Calculated properties

[DFT (r2SCAN)] RhPt2Ge3 (No. 167): bulk modulus = 171 GPa
[DFT (r2SCAN)] CoSbAs (No. 14): bulk modulus = 124 GPa
[DFT (r2SCAN)] Co4Ir5 (No. 139): bulk modulus = 262 GPa
[r²SCAN+rVV10] ordered Ba0.25Sr0.75Te (No. 221): bulk modulus = 35 GPa
[DFT (r2SCAN)] ScMn2Ga4 (I4/mmm): bulk modulus = 92 GPa
[DFT (r2SCAN)] Sc6IrAl5 (Cmmm): bulk modulus = 92 GPa
[DFT (r2SCAN)] Mg2CoCr3S8 (No. 166): bulk modulus = 91 GPa
[DFT (r2SCAN)] Hf2ZnAl3 (No. 194): bulk modulus = 127 GPa
[r²SCAN+rVV10] V2Te3 (No. 12): bulk modulus = 55 GPa
[DFT (r2SCAN)] ZrIn (No. 123): bulk modulus = 101 GPa
[DFT (r2SCAN)] SrMg3Ga (No. 11): bulk modulus = 35 GPa
[DFT (r2SCAN)] chalcopyrite BeGeN2: bulk modulus = 209 GPa
[DFT (r2SCAN)] Ca4SnS5 (No. 79): bulk modulus = 58 GPa
[DFT (r2SCAN)] Ca2ScZrO6 (P21/c): bulk modulus = 146 GPa
[r²SCAN+rVV10] AuSO4 (Pbca): bulk modulus = 25 GPa
[r²SCAN+rVV10] CaMg2SbAs (No. 156): bulk modulus = 50 GPa